DFT results

HSE gives I1 K2 O6 Y1 (No. 225) (+1% biaxial strain in the (001) plane) (remark: without LO-TO splitting) a top optical phonon of 801 cm⁻¹.
PET-MAD-S 1.6 (machine-learned potential) gives Ge2 Hf1 Ti1 (No. 166) (remark: without LO-TO splitting) a top optical phonon of 289 cm⁻¹.
rVV10 gives Hf1 Se10 Zr4 (No. 164) (+3% uniaxial strain along [11-20], other dimensions held) (remark: without LO-TO splitting) a top optical phonon of 239 cm⁻¹.
HSE gives thorium nitride bromide (ThNBr) (No. 129) (-1% biaxial strain in the (001) plane) (remark: doubtful: it relaxed to a cell whose proportions differ from the given one's by over 8%; without LO-TO splitting) a top optical phonon of 623 cm⁻¹.
GFN1-xTB (tight binding) predicts that Mo1 S5 Te1 W2 (No. 8) (remark: without LO-TO splitting) has a top optical phonon of 423 cm⁻¹.
r²SCAN predicts that Cd1 N1 Sc3 (No. 221) (remark: without LO-TO splitting) has a top optical phonon of 436 cm⁻¹.
r²SCAN predicts that Nb1 Sb2 Sn2 Zr1 (No. 99) (on the lattice of ZrNbGe2Sb2) (remark: without LO-TO splitting) has a top optical phonon of 279 cm⁻¹.
HSE predicts that orthorhombic tungsten phosphide (+2% biaxial strain in the (010) plane, other dimensions held) (remark: without LO-TO splitting) has a top optical phonon of 408 cm⁻¹.
GGA-PBEsol predicts that CaLa2ZrO6 (R3) (on the lattice of SrLa2ZrO6) (remark: without LO-TO splitting) has a top optical phonon of 593 cm⁻¹.
PET-MAD-S 1.6 (machine-learned potential) gives Al2 Ga1 In1 Sb4 (No. 82) (remark: without LO-TO splitting) a top optical phonon of 315 cm⁻¹.
HSE gives Ag2CoSn (P63/mmc) (on the lattice of Mg2CoSn) (remark: doubtful: the run may have ended in a false, metastable or unconverged electronic or spin state; without LO-TO splitting) a top optical phonon of 235 cm⁻¹.
GGA-PBEsol gives In2GaN3 (P-3m1) (at 15 GPa) (remark: without LO-TO splitting) a top optical phonon of 618 cm⁻¹.